## Ca2MoN3 (space group P-1)
r²SCAN results
elastic modulus c24: -6.5 GPa
elastic modulus c25: -7.4 GPa
elastic modulus c26: 3.5 GPa
elastic modulus c34: 16.8 GPa
elastic modulus c35: 10.7 GPa
elastic modulus c36: 6.3 GPa

## Fe(NH3)2C2O4 (space group C2/c)
r2SCAN+U+rVV10 results
elastic modulus c44: 6.9 GPa
elastic modulus c55: 8.4 GPa
elastic modulus c66: 5.4 GPa
elastic modulus c15: 7.2 GPa
elastic modulus c25: -4.1 GPa
elastic modulus c35: -1.5 GPa

## tokyoite (Ba2MnV2O8(OH))
r2SCAN+U results
elastic modulus c11: 131 GPa
elastic modulus c12: 58.2 GPa
elastic modulus c13: 44.4 GPa
elastic modulus c22: 111 GPa
elastic modulus c23: 60.9 GPa
elastic modulus c33: 163 GPa

## SrSiTeO6 (space group P312)
r²SCAN results
elastic modulus c11: 292 GPa
elastic modulus c12: 116 GPa
elastic modulus c13: 57.2 GPa
elastic modulus c33: 145 GPa
elastic modulus c44: 48.0 GPa
elastic modulus c15: -22.0 GPa

## RbVF4 (space group Cmmm)
r2SCAN+U results
elastic modulus c44: 1.5 GPa
elastic modulus c55: 1.9 GPa
elastic modulus c66: 40.5 GPa

## Mg5MnSe6 (space group C2/m)
r²SCAN results
elastic modulus c46: -1.5 GPa

## Ca2NiPt4Ga3 (space group P-4m2)
r²SCAN results
elastic modulus c11: 153 GPa
elastic modulus c12: 93.4 GPa
elastic modulus c13: 111 GPa
elastic modulus c33: 187 GPa
elastic modulus c44: 34.1 GPa
elastic modulus c66: 51.5 GPa

## EuF2 (space group Fm-3m)
r²SCAN results
elastic modulus c11: 124 GPa
elastic modulus c12: 53.5 GPa
elastic modulus c44: 31.3 GPa
lab value: C11 107.4 GPa (fluorite, single crystal, 300 K, ultrasonic), C12 43.4 GPa (fluorite, single crystal, 300 K, ultrasonic), C44 31.7 GPa (fluorite, single crystal, 77 K, ultrasonic)

## Sr3Fe2RhO9 (space group P4/mmm)
r2SCAN+U results
elastic modulus c11: 298 GPa
elastic modulus c12: 105 GPa
elastic modulus c13: 99.7 GPa
elastic modulus c33: 264 GPa
elastic modulus c44: 95.6 GPa
elastic modulus c66: 100 GPa

## Y3RhAl3Sn2 (space group P-62m)
r²SCAN results
elastic modulus c11: 143 GPa
elastic modulus c12: 46.4 GPa
elastic modulus c13: 57.1 GPa
elastic modulus c33: 174 GPa
elastic modulus c44: 83.6 GPa

## Pb2As3O6Br (space group P21/m)
r²SCAN results
elastic modulus c44: 8.3 GPa
elastic modulus c55: 9.2 GPa
elastic modulus c66: 13.3 GPa
elastic modulus c15: -4.4 GPa
elastic modulus c25: -1.7 GPa
elastic modulus c35: -4.7 GPa

## SrZnIn (space group C2/m)
r²SCAN results
elastic modulus c11: 68.3 GPa
elastic modulus c12: 21.8 GPa
elastic modulus c13: 21.8 GPa
elastic modulus c22: 86.8 GPa
elastic modulus c23: 26.1 GPa
elastic modulus c33: 76.9 GPa